crystal & symmetry & system & method & remark & result \\
\hline
polar orthorhombic (Pca2_1) ZrO$_2$, La on 6.25% of cation sites, Ge on 3.12% of cation sites, compensating O vacancies on 1.56% of O sites & - & stress-free, one quasi-random Zr29La2GeO63 cell, uniform polarization reversal through the tetragonal structure & HSE06 on r2SCAN+rVV10 geometries & not checked against measurements; probably an upper bound & energy barrier for polarization reversal 26.3 meV per formula unit \\
gas-phase proton-transfer reaction TaCl$_5$ + N$_2$H$_4$ → Ta(NH$_2$NH)Cl$_4$ + HCl & - & - & transition-state theory with Eckart tunneling on CCSD(T)//ωB97X-D3(BJ) & the same calculation in ωB97M-V missed its lab check on rates; overstated, as the saddle lies below the reactants; its basis overbinds saddles with such heavy atoms, so the barrier is probably too low & log10 of the high-pressure-limit rate constant (cm³ molecule⁻¹ s⁻¹) at 100 °C -14.9; log10 of the high-pressure-limit rate constant (cm³ molecule⁻¹ s⁻¹) at 200 °C -15.0; log10 of the high-pressure-limit rate constant (cm³ molecule⁻¹ s⁻¹) at 300 °C -15.0; log10 of the high-pressure-limit rate constant (cm³ molecule⁻¹ s⁻¹) at 400 °C -15.0 \\
SiCl$_3$F(ads) → SiCl$_2$F(ads) + Cl(ads) on Si-terminated RhSi(011) (MnP type, axes b < a < c) & - & - & harmonic transition-state theory on RPBE//rev-vdW-DF2 & further bonds break past the saddle & base-10 logarithm of the per-site reverse rate constant in s⁻¹ at 300 °C and unit coverages -5.1; log10 of the reaction probability per gas-surface collision at 300 °C -16.1 \\
SrTiO$_3$ (perovskite, 8 f.u. cell, 6 Sn in place of Ti) & - & one quasi-random cell, stress-free, space group P21 & r2SCAN+rVV10 & not checked against measurements & O contribution to the valence band maximum 0.96; proportion of the conduction band edge derived from oxygen states 0.42; proportion of the conduction band edge derived from tin states 0.40; proportion of the conduction band edge derived from titanium states 0.14 \\
amorphous SiO2 with 4.1 OH per nm² & - & surface O atom (bonded to Si, and to Si of the adsorbate; 0.5 Å below the adsorbate-free surface's top heavy atom; one of 3 alike) beside the adsorbed product of the step O-H* + (O)2SiCl2* → (O)3SiCl* + HCl (earlier: SiCl4 binds at O-H and loses Cl as HCl, then the grafted group loses Cl as HCl to another O-H), coverage 0.69 per nm² & HSE06 ΔSCF on r2SCAN+rVV10 geometries & its lab check passed, but had no case like this; one small patch, and a learned potential made the glass; the surface is metastable, as it has a lower form; the product may have lower forms & O 1s BE (vs. E$_{vac}$ of the adsorbate-free surface, one-point calibration to experiment) 538.28 eV; O 1s CLS relative to the substrate component 0.11 eV \\
gaseous TaEtCl3 & - & name: trichloro(ethyl)tantalum & binary-encounter-Bethe (BEB) theory on Hartree-Fock orbitals with an ωB97M-V threshold & not checked against measurements; Hartree-Fock's electronic state may differ from DFT's & total electron ionization cross section at 50 eV 17.6 Å²; total electron ionization cross section at 70 eV 18.6 Å²; total electron ionization cross section at 100 eV 18.0 Å²; total electron ionization cross section at 200 eV 14.1 Å²; total electron ionization cross section at 500 eV 8.19 Å²; total electron ionization cross section at 1000 eV 4.94 Å² \\
gas-phase reaction Mo(NMe2)5 → Mo(NMe2)4 + NMe2 & - & - & a collision-limit estimate on PBE0-D3(BJ) & not checked against measurements & log10 of the upper-bound first-order rate constant (s⁻¹) in the high-pressure limit at 200 °C 6.9; log10 of the upper-bound first-order rate constant (s⁻¹) in the high-pressure limit at 300 °C 9.1; log10 of the upper-bound first-order rate constant (s⁻¹) in the high-pressure limit at 400 °C 10.6 \\
reaction TiHCpCl2* → TiCpCl2* + H* on Al-terminated γ-TiAl(110) & - & - & optB88-vdW//rev-vdW-DF2 & the same calculation in rev-vdW-DF2 missed its lab check; no saddle was found on the path & maximum energy along the proposed reaction path, relative to the adsorbed reactant 0.01 eV \\
(01-12) facet of InF$_3$ & - & vacancy left by removing a top In atom (originally bonded to 6 F) and 3 F, 1.17 nm² cell & HSE06-D3(BJ)//r2SCAN+rVV10 & not checked against measurements & change in energy once the other metal atoms can change sites -0.37 eV \\
gaseous TaOF2 & - & name: difluorooxotantalum & binary-encounter-Bethe (BEB) theory on Hartree-Fock orbitals with an ωB97M-V threshold & not checked against measurements; Hartree-Fock's electronic state may differ from DFT's & total electron ionization cross section at 10 eV 0.0356 Å²; total electron ionization cross section at 12 eV 0.191 Å²; total electron ionization cross section at 15 eV 0.526 Å²; total electron ionization cross section at 20 eV 1.55 Å²; total electron ionization cross section at 30 eV 3.66 Å²; total electron ionization cross section at 50 eV 5.73 Å² \\
the reaction Co(EtCp)2* → Co(cyclo[C(CHCH3)CHCHCHCH])(EtCp)* + H* on Si-terminated CoSi2(111) & - & - & rev-vdW-DF2 & this method puts whole depositions too far uphill & ΔE$_{rxn}$ (species adsorbed separately) 0.01 eV \\
non-polar Pbcn phase of Hf$_{0.5}$Zr$_{0.5}$O$_2$ with 6.25% of the cations replaced by Ce & - & clamped to the polar phase's (001) plane at -1% biaxial strain, in its own lowest orientation, one quasi-random Hf15Zr15Ce2O64 cell & DFT (PBEsol) & not checked against measurements & energy relative to the polar o-phase (Pca2_1) film 75.9 meV per formula unit \\
gas-phase reaction ZrEtCl3 → ZrCl3 + Et & - & - & a collision-limit estimate on r2SCAN-D4//PBE0-D3(BJ) & not checked against measurements & log10 of the upper-bound first-order rate constant (s⁻¹) in the high-pressure limit at 200 °C -9.6; log10 of the upper-bound first-order rate constant (s⁻¹) in the high-pressure limit at 300 °C -4.6; log10 of the upper-bound first-order rate constant (s⁻¹) in the high-pressure limit at 400 °C -1.1 \\
Ta & Im-3m & Ru on Ta's site at the top of the slip by 1/2[1-11] on (110) & RPBE on r2SCAN geometries & not checked against measurements & E$_{seg}$ at the site nearest the fault plane, negative for binding 0.232 eV; minimum segregation energy among sites near the fault, negative if attractive 0.015 eV \\
the gas-phase dissociative electron attachment e⁻ + NbF5(C2H4) → NbF4(C2H4) + F⁻ & - & - & ωB97M-V//ωB97X-D3(BJ) & not checked against measurements & thermochemical reaction threshold ΔE(0 K) 1.77 eV \\
gas-phase dissociative ionization e⁻ + Hf(OMe)4(AsH3) → Hf(OMe)3(AsH3) + OCH3⁺ (rearranged) + 2 e⁻ & - & - & ωB97M-V//ωB97X-D3(BJ) & not checked against measurements & thermochemical reaction threshold ΔE(0 K) 12.26 eV \\
Br⁻ + MoO$_2$Cl dissociation channel of isolated MoO$_2$ClBr⁻ & - & - & ωB97M-V//ωB97X-D3(BJ) & not checked against measurements & reaction energy for dissociation at 0 K 3.01 eV \\
interstitial oxygen in amorphous indium gallium oxide (In:Ga = 3:1) & - & at a site where it rests at charge 0 as a peroxide ion, with O bonded to Ga at 1.95 Å, In at 2.22 Å, and O bonded to Ga at 1.93 Å, In at 2.33 Å, Fermi level at the conduction band minimum, against ½O2 & DFT (r2SCAN) & a learned potential made the glass; not checked against measurements, and a related check on crystals missed; a single hole may be bound too weakly; one site in one model & formation energy in charge state -1 0.67 eV \\
rutile SnO$_2$ & P4$_2$/mnm & boron in an interstitial position ($\mathrm{B_{i}}$) & DD-RSH-CAM & a lower state may be missing; this method missed its lab check & highest stable charge q 3 e; lower end of the stable charge-state range 0.00 e \\
CsCl-structured IrAl(110) with 1 Cl adatom/cell & - & 101 Å² surface cell & DFT (r2SCAN) & - & mean length of the Al–Cl bonds joining the added atoms to the substrate 2.56 Å; mean length of the Ir–Cl bonds joining the added atoms to the substrate 2.49 Å \\
Au & Fm-3m & substitutional cobalt impurity (CoAu) & PBEsol + defect scattering theory & the functionals differ widely & dρ_0/dc (c → 0) 6.37 μΩ cm per at.% \\
the gas-phase reaction ZrCl3(OEt) → ZrHCl3 + MeCHO & - & - & PBE0-D3(BJ) & not checked against measurements; the saddle lies below the separated products & ΔH^‡(298 K), single step 217.8 kJ/mol; one-step activation entropy at 298 K and 1 bar -2 J/(mol K) \\
third transition state in the aqueous cleavage of the Mo-O bond of MoO2(OH)-OMoO2OH (a cluster model of MoO3) by HO2⁻ (keeping its O-O bond) & - & 3 further explicit waters, etchant at 1 mol/L, a path on which the metal first binds the new group; at this point: Mo-O breaks & ωB97M-V/SMD//B3LYP-D4 & the vibrations don't confirm a saddle & Mo-O Wiberg bond order (bond to the leaving group) 0.09; charge of the central Mo in Knizia's intrinsic atomic orbital scheme 1.89 e; partial charge on the leaving oxygen from intrinsic atomic orbital analysis -0.76 e \\
Ge–O bond cleavage in GeCl(OH)$_2$-OGeH$_3$ (a cluster model of GeO$_2$) by F⁻ in aqueous solution & - & 3 further explicit waters, etchant at 1 mol/L, associative path & B3LYP-D4/C-PCM & this method missed its lab check & Gibbs free energy at 25 °C of the upper point relative to the lower point (points taken from the ωB97M-V barrier) 59.3 kJ/mol \\
α-PbO$_2$-like TiO$_2$ with 2 Ti → Er and 1 O vacancy per 12-formula-unit cell & - & lowest arrangement found, stress-free & HSE06 on r2SCAN+rVV10 geometries & the same calculation in r2SCAN+rVV10 missed its lab check; the rutile cell can't hold a distortion that may lower it; the α-PbO2-type cell is partly reconstructed; these methods wrongly put other TiO2 phases below rutile; the α-PbO2-type cell's phonons weren't tested & energy difference ΔE relative to the rutile structure -50.6 meV per formula unit \\
amorphous InGaZnO$_4$ surface bearing 6.9 OH groups per nm² & - & reaction O-SnMe(NMe2)2* + H2O → O-SnMe(NMe2)(OH)* + HNMe2 (co-reactant's ligand exchange; following O-H* + SnMe(NMe2)3 → O-SnMe(NMe2)2* + HNMe2; the grafted Sn is bonded to two O of the surface), 1.16 nm² cell & transition-state theory on r2SCAN+rVV10 & this method missed its lab check on barriers; a higher saddle may lie on the way; one patch of a glass that a learned potential made & log₁₀ of the rate of crossing the barrier from the gas, per free site, in s⁻¹, at p = 1 Torr and T = 300 °C 4.7; log₁₀ of the rate of crossing the barrier from the gas, per free site, in s⁻¹, at p = 1 Torr and T = 400 °C 4.3; log10(k/s⁻¹) from the adsorbed state at 100 °C 5.1; log10(k/s⁻¹) from the adsorbed state at 200 °C 6.5; log10(k/s⁻¹) from the adsorbed state at 300 °C 7.5; log10(k/s⁻¹) from the adsorbed state at 400 °C 8.1 \\
interstitial H near the interfaces of Hf$_{0.5}$Zr$_{0.5}$O$_2$ on an interfacial SiO$_2$ layer on Si(001) & - & 1.5 Å into the amorphous Hf0.5Zr0.5O2 from interface 3, the second interface of SiO2 with Hf0.5Zr0.5O2, bonded to 1 O at charge +1, bonded to 1 Hf at charge -1 & hybrid DFT (HSE06) & one site in one model & net spin moment, q = 0 1 Bohr magnetons; d$_{min}$ of the H atom (bond to Hf, q = 0) 2.394 Å; intrinsic atomic orbital charge, H atom, q = 0 0.01 e; largest atomic Hirshfeld spin population, on H, charge state 0 0.56 Bohr magnetons \\
B19 AuCd & - & - & LAK & not checked against measurements & A$_{FS}$ (sum of spin-up and spin-down) 32.9 Å⁻²; average carrier speed at the Fermi level 15.3 ×10⁵ m/s; Fermi-level DOS per atom 0.256 states/(eV atom) \\
t-HfO$_2$ (112) slab in vacuum (P42/nmc, 8 cation layers) & - & indexed on a 3.6 × 3.6 × 5.2 Å cell, with 1 × (O replaced by 2 Cl) on each face per 36 Å² cell & r2SCAN+rVV10 & not checked against measurements; it may have no barrier to the lower form; only metastable & avg. cation Bader charge, cation layer no. 1 from surface, avg. of both faces 2.58 e; avg. cation Bader charge, cation layer no. 2 from surface, avg. of both faces 2.64 e; avg. cation Bader charge, cation layer no. 3 from surface, avg. of both faces 2.68 e; avg. cation Bader charge, cation layer no. 4 from surface, avg. of both faces 2.67 e \\
p-OSG (SiCOH) with 2 CH3 per 3 Si (cell composition Si$_{27}$C$_{18}$O$_{45}$H$_{54}$) & - & one Kr atom, at one cell's bottleneck, centred 2.69 Å from the nearest atom of the undisturbed glass, closest contact Kr to H 2.78 Å & r2SCAN+rVV10 & the glass is a bond-switching model & hop length 4.3 Å; largest net host-atom displacement for the hop across the barrier 0.6 Å; E$_{TS}$ − E(shallower site) for that single hop at coarser settings 0.08 eV; single-hop migration barrier from the deeper site (coarser settings) 0.11 eV \\
alpha-AlF$_3$ & R-3c & arsenic-on-aluminum substitution (AsAl) & DD-RSH-CAM & the host's gap may be too wide & (0/2+) transition level above the valence band 7.58 eV; (0/2+) transition level below the conduction band 7.93 eV; (-/0) acceptor level above the valence band 11.93 eV; (-/0) acceptor level below the conduction band 3.59 eV; (2-/-) double acceptor level above the valence band 12.20 eV; (2-/-) double acceptor level below the conduction band 3.32 eV \\
Ta$_2$C & P-3m1 & vacancy-assisted tungsten migration, on Ta's site, paired with a vacancy of Ta & DFT (r2SCAN) & not checked against measurements; activation energies built on it missed their lab check & migration barrier within the (001) plane 3.88 eV; upper bound on the migration barrier for three-dimensional diffusion 4.36 eV; energy of the highest solute–vacancy exchange transition state above the lowest-energy solute–vacancy pair 3.88 eV \\